Simulation summary

Within r²SCAN, the (110) facet of CaLaYAg intermetallic in P4mm, No. 99 (10.2 Å thin film) is found to have a work function φ of 2.9 eV. Within HSE06, the (100) facet of NiTi martensite (11.3 Å thin film) is found to have a work function φ of 3.0 eV.